Formula; Symmetry; System; Method; Remark; Result
β-Si3N4(0001) surface terminated with 6.0 OH nm⁻² and 6.0 NH nm⁻²; -; reaction O-H* + Ru(EtCp)(dmpd) → O-Ru(EtCp)* + Hdmpd (Ru(EtCp)(dmpd) = (2,4-dimethylpentadienyl)(ethylcyclopentadienyl)ruthenium), at a gas pressure of 10 Pa, in a 1.50 nm² simulation cell; transition-state theory on rev-vdW-DF2//r²SCAN+rVV10; "this method missed its lab check on sticking probabilities; the slab has a lower form"; "log10(r_net / s⁻¹) per site at 150 °C, competing reactions neglected -8.7; log10(r_net / s⁻¹) per site at 250 °C, competing reactions neglected -5.9; log10(r_net / s⁻¹) per site at 350 °C, competing reactions neglected -4.1; log10(r_net / s⁻¹) per site at 450 °C, competing reactions neglected -3.3"
the gas-phase reaction CHI3 → CHI2 + I; -; -; a collision-limit estimate on r²SCAN-D4//PBE0-D3(BJ); not checked against measurements; "log10(k∞,max/s⁻¹) at 200 °C -0.8; log10(k∞,max/s⁻¹) at 300 °C 2.4; log10(k∞,max/s⁻¹) at 400 °C 4.6"
zinc-blende gallium monophosphide; -; silicon substitutional on phosphorus (SiP), -1 charge state, 1 × 10²⁰ defects per cm³, excluding phonon scattering by free carriers; HSE06 (partly with r²SCAN force constants) + T-matrix and Boltzmann transport; "the same calculation in r2SCAN missed its lab check on dopants that give free carriers; the defect's scattering is probably a little low"; "lattice thermal conductivity at room temperature with a boundary scattering length of 20 nm 7.89 W/m-K; lattice thermal conductivity at room temperature with a boundary scattering length of 100 nm 20.9 W/m-K; lattice thermal conductivity at room temperature with a boundary scattering length of 1000 nm 53.5 W/m-K"
fluorinated α-Al2O3 (0001) surface with an F coverage of 15.3 nm⁻²; -; reaction AlBr* + 2 F* → Al vacancy + AlF2Br(g) at a top Al atom (originally bonded to 3 O and 3 F), lateral cell area of 1.37 nm²; ωB97M-V//r²SCAN+rVV10; not checked against measurements; energy change on desorption of the etch product 3.55 eV
one Mn atom on unsupported monolayer hexagonal BN containing a Stone-Wales defect; -; adsorption from the upper side, relaxed; r²SCAN+rVV10; "this method missed its lab check; the atom heals the defect"; vertical displacement from the sheet midplane, upward positive 1.98 Å
gas-phase reaction RuF3 + NH3 → RuF2(NH2) + HF; -; -; transition-state theory on CCSD(T)//PBE0-D3(BJ); "not checked against measurements; the saddle lies below the separated products; a ground state's spin is unsure; the program warned about an electronic state; the reactants first form a complex; the products need a change of spin; the barrier from the reactants' complex may be much higher"; "decadic logarithm of the rate per molecule (s⁻¹) at T = 200 °C with 100 Pa of the co-reactant 3.5; decadic logarithm of the rate per molecule (s⁻¹) at T = 300 °C with 100 Pa of the co-reactant 3.9; decadic logarithm of the rate per molecule (s⁻¹) at T = 400 °C with 100 Pa of the co-reactant 4.2"
gas-phase dissociative ionization e⁻ + ZnH(SiMe3) → ZnH + SiMe3⁺ + 2 e⁻; -; -; r²SCAN-D4//ωB97X-D3(BJ); not checked against measurements; 0 K thermochemical limit for the reaction 8.98 eV
gas-phase dissociation AlMe2(OSiH3)⁺ → AlMe2⁺ + SiH3O; -; -; ωB97M-V//ωB97X-D3(BJ); not checked against measurements; energy of dissociation at 0 K 2.75 eV
amorphous 2:1:1 indium-gallium-zinc oxide; -; "In atom (bonded to 6 O; 3.87 Å from the defect) at an O vacancy holding one H (charge -1; as H on metal; the missing O was bonded to 1 In, 1 Ga and 1 Zn; nearest metals Zn at 1.9 Å, In at 2.2 Å, Ga at 2.4 Å, Ga at 3.0 Å and Ga at 3.4 Å)"; r2SCAN; "not checked against measurements; a learned potential made the glass; metals trap two of the electrons, and in HSE06 such forms are almost never as stable as charge +1; includes a lasting rearrangement of the glass; without the cell's charged background, about 0.2 eV higher per unit of positive charge; with the core hole its sign may differ"; "initial-state ΔBE(In 1s) vs. the In mean in the defect-free film -0.80 eV; ΔEB(In 1s, initial state) with respect to the same site in the defect-free cell -0.20 eV"
Zn at the coincidence interface of Mo(110) with Al-terminated α-Al2O3(0001); -; one solute atom per 0.77 nm², matched at 11:4 surface cells, rotated by 7.1°, Al2O3 strained by 2.4% and -3.9%; r2SCAN; "not checked against measurements; an idealized interface, with no sites tried inside the Al2O3; the cell's two interfaces act on each other across the thin layer"; E_seg,FS (solute, bulk Mo substitutional site to Mo fracture surface, negative if bound) -1.66 eV
heavily bismuth-doped Si3Ge (P-4m2) with 12.5% germanium-site substitution (1.5×10²¹ cm⁻³); -; ordered-alloy model without spin-orbit coupling, periodic arrangement of neutral dopant atoms, undoped bulk r2SCAN cell dimensions; HSE06 on r²SCAN geometries; this method missed its lab check; calculated host band gap change from the same number of free electrons alone (jellium countercharge, no dopant atoms) -0.058 eV
dipolar dissociation (DD) channel e⁻ + SiF2(NiPr2) → F⁻ + [SiF(NiPr2)]⁺ + e⁻ (gas phase); -; -; B2GP-PLYP-D3(BJ)//ωB97X-D3(BJ); not checked against measurements; 0 K thermochemical limit for the reaction 9.48 eV
gaseous MoBr2(CO); -; name: dibromo(carbonyl)molybdenum; ωB97M-V//ωB97X-D3(BJ); -; "energy change of the cation on relaxation from the neutral geometry -0.50 eV; energy change of the anion on relaxation from the neutral geometry -0.27 eV"
HfZrO4; P21; Cr on Hf's site, an ordered alloy, with the pure elements as reservoirs; HSE06; "a hybrid suits this metal reservoir poorly; not checked against measurements"; "defect formation energy at mid-gap 5.04 eV; stable charge state q at midgap EF -1 e; formation energy in the +2 charge state with the Fermi level at the valence band maximum 4.85 eV; formation energy in the +1 charge state with the Fermi level at the valence band maximum 5.17 eV; formation energy in the 0 charge state with the Fermi level at the valence band maximum 6.25 eV; formation energy in the -1 charge state with the Fermi level at the valence band maximum 7.91 eV"
O-terminated fcc Ir(100) (ordered 1×1 adlayer, θ = 1 ML); -; primitive surface unit cell; r2SCAN; the layer's order was imposed; average Ir–O bond length between deposited atoms and the substrate 1.92 Å
(111)Si/SiO2 structure; -; "O atom (bonded to 2 Si at 1.59 to 1.60 Å with an angle of 141°; 5.9 Å into the amorphous SiO2 from the interface) in a stack"; r²SCAN ΔSCF on HSE06 geometries; "atoms' shifts narrowly missed their lab check; one small model of the interface"; O 1s BE shift (reference: mean peak position inside the amorphous SiO2 film) -0.15 eV
the aqueous oxidation of the Si-H bond of SiH(SiH3)2-H (a cluster model of silicon) by H2O2 with NH3; -; 3 further explicit waters, etchant at 1 mol/L, its parts already together, multistep oxidation; r²SCAN-D4/SMD//B3LYP-D4; this method missed its lab check; "effective activation Gibbs energy at 25 °C (maximum rise above the lowest preceding minimum, reactants included) 66.1 kJ mol⁻¹; common logarithm of the transition-state theory (TST) rate per bond per second with 1 molar pre-associated etchant at 25 °C 1.2"
Cl2(ads) on a-HfO2, OH site density 6.7 /nm²; -; non-dissociative adsorption, θ = 0.84 nm⁻²; ωB97M-V//r²SCAN+rVV10; "not checked against measurements; one small patch, and a learned potential made the glass"; adsorption energy E_ads (negative = exothermic) -0.39 eV
elementary step SiClCH3* → CH3* + SiCl* on Ni-terminated δ-phase Ni2Si(100) (b < a < c setting); -; -; r²SCAN+rVV10//rev-vdW-DF2; the same calculation in rev-vdW-DF2 missed its lab check; activation barrier relative to the adsorbed reactant 0.85 eV
cubic indium monoarsenide; F-43m; (111) intrinsic stacking fault, n-type, carrier concentration 10×10²⁰ cm⁻³; PBEsol on r²SCAN geometries; not checked against measurements; planar fault energy 44.3 mJ/m²
amorphous 4:1:1 indium-gallium-zinc oxide; -; "O atom (bonded to 3 In and 1 Zn; 3.67 Å from the defect) at an O vacancy holding one H (charge +1; as H on metal; the missing O was bonded to 2 In, 1 Ga and 1 Zn; nearest metals In at 2.1 Å, Ga at 2.1 Å, In at 2.2 Å, Zn at 2.4 Å and Zn at 3.4 Å)"; HSE06 on r²SCAN geometries; "such values missed their lab check; a learned potential made the glass"; C_Q (e²qQ/h) of ¹⁷O -2.91 MHz
surface reaction CHCCCH(ad) → 2 CHC(ad) on the Si-terminated (011) face of IrSi (lattice constants b < a < c); -; -; optB88-vdW//rev-vdW-DF2; "the same calculation in rev-vdW-DF2 missed its lab check; the barrier may be too low, as DFT didn't follow the whole path"; "activation barrier relative to the adsorbed reactant 1.74 eV; transition-state energy relative to the gas-phase reactant -1.07 eV"
gas-phase silylation Rh(CH2CHCHCH2)Cp + SiH4 → Rh(CH2CHCHCH2)(SiH3) + CpH; -; -; transition-state theory with Eckart tunneling on PW6B95-D3(BJ)//ωB97X-D3(BJ); "not checked against measurements; part of the path wasn't followed, so the barrier may be higher; a far lower saddle may exist; another path may be far faster"; "log10 k at 100 °C (high-pressure limit, k in cm³ molecule⁻¹ s⁻¹) -33.2; log10 k at 200 °C (high-pressure limit, k in cm³ molecule⁻¹ s⁻¹) -27.7; log10 k at 300 °C (high-pressure limit, k in cm³ molecule⁻¹ s⁻¹) -24.7; log10 k at 400 °C (high-pressure limit, k in cm³ molecule⁻¹ s⁻¹) -22.8"
Mo_Se in free-standing monolayer 2H-WSe2; -; -; HSE06; "a lower bound, as the guest's own compounds aren't counted; not checked against measurements"; "formation energy of the neutral defect under W-rich conditions, with μ_Mo referenced to bcc Mo 4.10 eV; formation energy of the neutral defect under Se-rich conditions, with μ_Mo referenced to bcc Mo 5.07 eV"